Calculated properties

At the r²SCAN+rVV10 level, the La-Ru-Pb compound LaRuPb (space group P4/nmm) shows an atomic volume of 25.7 Å³ per atom.
At the SevenNet-0 (machine-learned potential) level, NaSeO2F (space group P21/m) shows an atomic volume of 16.1 Å³ per atom.
At the SG4 level, the Ni-Zn-Al compound Ni3ZnAl2 (space group P4/mmm) shows an atomic volume of 11.7 Å³ per atom.
At the DFT-r2SCAN level, Hg4ZnSeTe4 (space group Imm2) shows an atomic volume of 32.9 Å³ per atom.
According to WC, Zr3NbAl2C2 (zirconium niobium aluminum carbide) (space group P3m1) has an atomic volume of 16.3 Å³ per atom.
According to DFT-r2SCAN, AuCoS2 (gold cobalt sulfide) (space group P2/c) has an atomic volume of 16.6 Å³ per atom.
According to DFT-r2SCAN, Ni3Cu3Ga2 (space group Pmmm) has an atomic volume of 11.5 Å³ per atom.
According to DFT-r2SCAN, the Ta-Nb-V compound Ta8NbV5 (space group Pm) (under uniaxial strain of -2% in the [100] direction) has an atomic volume of 16.4 Å³ per atom.
At the DFT-r2SCAN level, the Ti-Mo-Ru compound Ti2Mo2Ru (space group I4/mmm) (under uniaxial strain of -2.4% in the [100] direction) shows an atomic volume of 15.0 Å³ per atom.
According to PET-OMat-S (machine-learned potential), the Mo-Ni-Cu-Al compound MoNiCuAl (space group P4mm) (under biaxial strain of +1% in the (100) plane) has an atomic volume of 13.1 Å³ per atom.
According to DFT-PBEsol, InAu2Sb (indium gold antimonide) (space group P4/mmm) has an atomic volume of 22.4 Å³ per atom.
According to DFT-r2SCAN, Cd5S2Se2Te (space group P-1) has an atomic volume of 23.0 Å³ per atom.
According to DFT-r2SCAN, MgRhCo2C (magnesium rhodium cobalt carbide) (space group P4/mmm) (under biaxial strain of +1.5% in the (001) plane) (remark: doubtful) has an atomic volume of 11.9 Å³ per atom.
According to DFT-PBEsol, the Mg-Pt-Zn-In compound Mg2Pt2ZnIn (space group P-4m2) (at p = 4 GPa) has an atomic volume of 18.8 Å³ per atom.
At the SevenNet-l3i5 (machine-learned potential) level, Sr2ZrTaO6 (strontium zirconium tantalum oxide) (space group Fm-3m) shows an atomic volume of 14.1 Å³ per atom.
At the DFT-HSE06 level, the Ru-Bi compound RuBi2 (space group C2/m) shows an atomic volume of 25.3 Å³ per atom.